First-principles data

SevenNet-0 (machine-learned potential) run on Ga₂ZnLiSc₄ in P4/mmm finished: volume per atom = 19.1 Å3/atom
LDA run on carbon dioxide (CO₂) in Cmce, at 1 gigapascals finished: minimum optical phonon frequency ω_min at the Γ point (imaginary modes negative) = 96.21 1/cm
r2SCAN run on Sn₄CoPd₂ in C2/m, under biaxial strain of +1.5% in the (001) plane finished: volume per atom = 20.3 Å3/atom
revPBE0 run on barium aluminosilicate (BaAl₂Si₂O₈) in P3̄ finished: calculated bandgap energy = 7.64 eV
SevenNet-0 (machine-learned potential) run on BaAl2ZrO6 in P4/mmm finished: minimum optical phonon frequency ω_min at the Γ point (imaginary modes negative) = -244.2 1/cm
PBEsol run on Ga₃Cr₇ in C2/m, +1.5% [010] uniaxial strain (remark: doubtful) finished: net spin moment = 0.25 Bohr magnetons per atom
ωB97X run on ScBiCu₂Se₄ in Pmm2 finished: calculated bandgap energy = 4.99 eV
HSE06 run on BeCd5Te6 in P3m1, +1.2% biaxial strain in the (11-20) plane finished: calculated bandgap energy = 1.55 eV
HSE12 run on Mg₃Hg₂S₄Se in R3m finished: calculated minimum direct band gap = 1.807 eV
MGGAC run on calcium silicon nitride (CaSiN₂) in P4/nmm finished: average electron effective mass = 0.47 mₑ
SevenNet-0 (machine-learned potential) run on Pt₆PdCoGe₄ in Pm (remark: doubtful: it relaxed to a cell whose proportions differ from the given one's by over 8%) finished: volume per atom = 15.6 Å3/atom
HSE06 run on In₂ZnGeO₆ in R3, -1.6% [0001] uniaxial strain finished: volume per atom = 11.1 Å3/atom